r2SCAN gives an O atom (bonded to 2 In and 1 Ga; 3.65 Å from the defect) at an O vacancy holding two H (charge +2; as one H on metal and a hydroxyl; the missing O was bonded to 2 In and 1 Zn; nearest metals In at 2.0 Å, In at 2.3 Å, Zn at 2.7 Å, Ga at 3.4 Å and Ga at 3.6 Å) in glassy InGaZnO4 (remark: such values missed their lab check; a learned potential made the glass; the structure isn't a minimum in HSE06) a ¹⁷O QCC (C_Q) of 6.42 MHz and a ηQ of 0.32.
HSE06 on r2SCAN geometries gives an O atom (bonded to 2 In and 2 Zn; 3.31 Å from the defect) at interstitial H (charge -1; as H on metal; nearest metals Ga at 1.7 Å, Zn at 2.0 Å, Zn at 2.4 Å, Zn at 2.8 Å and Zn at 3.2 Å) in non-crystalline In–Ga–Zn oxide with [In]:[Ga]:[Zn] = 2:1:3 (remark: such values missed their lab check; a learned potential made the glass; usually not the lowest form at this charge) a ¹⁷O QCC (C_Q) of 3.53 MHz.